| Formula | Symmetry | Theory | Remark | Result |
|---|---|---|---|---|
| Cs2Ag2MnTe4 | I-4m2 | r2SCAN+rVV10 | - | largest local moment 4.34 μ_B; magnetization 0.00 T; magnitude of the spin polarization at the Fermi level 0.0 %; energy gain of the FM state over the most stable alternative spin configuration -81 meV per magnetic atom |
| MgMnN2 | Fd-3m | DFT-r2SCAN | - | largest local moment 2.57 μ_B; magnetization 0.00 T; energy gain of the FM state over the most stable alternative spin configuration -26 meV per magnetic atom |
| orthorhombic Ce<sub>3</sub>Ga<sub>2</sub>B<sub>12</sub> | Cmmm | DFT-r2SCAN | the magnetic order is undecided | largest local moment 1.00 μ_B; magnetization 0.06 T; magnitude of the spin polarization at the Fermi level 39 %; energy gain of the FM state over the most stable alternative spin configuration -17 meV per magnetic atom |
| triclinic CaCu(CO<sub>3</sub>)<sub>2</sub> | P-1 | DFT-r2SCAN | - | largest local moment 0.71 μ_B; magnetization 0.11 T; energy gain of the FM state over the most stable alternative spin configuration 0.0 meV per magnetic atom |
| trigonal LiOsWO<sub>6</sub> | P-31c | DFT-r2SCAN | - | largest local moment 1.10 μ_B; magnetization 0.00 T; energy gain of the FM state over the most stable alternative spin configuration -190.8 meV per magnetic atom |
| La₂UC₂ | #164 | r2SCAN+rVV10 | - | largest local moment 0.54 μ_B; magnetization 0.00 T; magnitude of the spin polarization at the Fermi level 0.0 %; energy gain of the FM state over the most stable alternative spin configuration -8 meV per magnetic atom |
| orthorhombic Cr<sub>2</sub>SeSI<sub>2</sub> | Imm2 | r2SCAN+rVV10 | - | largest local moment 2.88 μ_B; magnetization 0.44 T; energy gain of the FM state over the most stable alternative spin configuration 4 meV per magnetic atom |
| rhombohedral Mn<sub>6</sub>Co<sub>11</sub>Ga<sub>15</sub> | R-3m | DFT-r2SCAN | the magnetic order is undecided | largest local moment 3.83 μ_B; magnetization 0.00 T; magnitude of the spin polarization at the Fermi level 0.0 %; energy gain of the FM state over the most stable alternative spin configuration -12.4 meV per magnetic atom |
| SrCuF5 | C2/c | DFT-r2SCAN | - | largest local moment 1.19 μ_B; magnetization 0.00 T; energy gain of the FM state over the most stable alternative spin configuration -110 meV per magnetic atom |
| cubic Mn<sub>3</sub>As | Pm-3n | DFT-r2SCAN | - | largest local moment 3.42 μ_B; magnetization 0.69 T; magnitude of the spin polarization at the Fermi level 15 %; energy gain of the FM state over the most stable alternative spin configuration -113 meV per magnetic atom |
| monoclinic MnFeO<sub>3</sub> | Cc | r2SCAN+U | - | largest local moment 3.87 μ_B; magnetization 0.00 T; energy gain of the FM state over the most stable alternative spin configuration -136 meV per magnetic atom |
| orthorhombic ScMn<sub>2</sub>Ni<sub>3</sub>Sb<sub>3</sub> | Imm2 | DFT-r2SCAN | - | largest local moment 3.96 μ_B; magnetization 0.59 T; magnitude of the spin polarization at the Fermi level 64 %; energy gain of the FM state over the most stable alternative spin configuration 48 meV per magnetic atom |
| cubic perovskite SrCuO<sub>3</sub> | - | DFT-r2SCAN | the magnetic order is undecided | largest local moment 0.12 μ_B; magnetization 0.07 T; magnitude of the spin polarization at the Fermi level 48 %; energy gain of the FM state over the most stable alternative spin configuration 2.2 meV per magnetic atom |
| Cs5Mn6Sb4As2 | I4/mmm | DFT-PBE | - | largest local moment 3.62 μ_B; magnetization 0.00 T; magnitude of the spin polarization at the Fermi level 0.0 %; energy gain of the FM state over the most stable alternative spin configuration -283 meV per magnetic atom |
| tetragonal CaFeGe | P4/nmm | r2SCAN+rVV10 | - | largest local moment 2.85 μ_B; magnetization 0.00 T; magnitude of the spin polarization at the Fermi level 0.0 %; energy gain of the FM state over the most stable alternative spin configuration -163 meV per magnetic atom |
| rhombohedral Mg<sub>2</sub>NiRhO<sub>6</sub> | R3 | r2SCAN+U | - | largest local moment 1.39 μ_B; magnetization 0.12 T; magnitude of the spin polarization at the Fermi level 100 % |